Task: estimate the GGA-PBEsol result for MgLa₂BiO₆ (space group R3̄) (P = 12 GPa).
Answer: computed energy band gap 0.00 eV